Ir, Mo$_{Ir}$ center, 1 out of 27; HSE06; electronic DOS in a window of about ±0.4 eV centered on the Fermi energy: 0.594 states/eV per atom
tetragonal Au$_{2}$IrSc [P4/mmm, #123], Ti$_{Sc}$ center, 1 out of 8; PBEsol; electronic DOS in a window of about ±0.4 eV centered on the Fermi energy: 0.286 states/eV per atom
Ru2B3 [P63/mmc], Pd substituting for Ru, 1 in 16; HSE06 (remark: doubtful: the cell isn't fully relaxed); electronic DOS in a window of about ±0.4 eV centered on the Fermi energy: 0.147 states/eV per atom
cubic NiV$_{3}$ [Pm-3n, #223], Cd$_{Ni}$ center, 1 out of 8; HISS; electronic DOS in a window of about ±0.4 eV centered on the Fermi energy: 0.706 states/eV per atom
tetragonal Cl$_{2}$Cu$_{4}$La$_{5}$O$_{4}$P$_{4}$ [I4/mmm, #139]; r2SCAN; electronic DOS in a window of about ±0.4 eV centered on the Fermi energy: 0.169 states/eV per atom
trigonal NbS$_{6}$SnV [P3m1, #156], P$_{S}$ center (site 5 of 6), x_P = 4.17%; r2SCAN+rVV10 (remark: doubtful: the cells may differ in a second way, such as a distortion that only some of them made, so their differences needn't come from the stated change); electronic DOS in a window of about ±0.4 eV centered on the Fermi energy: 0.338 states/eV per atom; spin polarisation in the vicinity of the Fermi level: 36.00 %; cell spin magnetic moment: 3.325 Bohr magnetons; largest local spin magnetic moment μ$_{spin}$: 1.363 Bohr magnetons
Sr3Fe2GaO9 [P-3m1], neutral O vacancy (next to 2 Fe), 45-atom cell; HSE06; electronic DOS in a window of about ±0.4 eV centered on the Fermi energy: 0.066 states/eV per atom; spin polarisation in the vicinity of the Fermi level: 95.86 %; cell spin magnetic moment: 23 Bohr magnetons; largest local spin magnetic moment μ$_{spin}$: 3.469 Bohr magnetons
beta-Ti3Au [Pm-3n], Si substituting for Au, 1 in 8; PBEsol+SOC; electronic DOS in a window of about ±0.4 eV centered on the Fermi energy: 1.040 states/eV per atom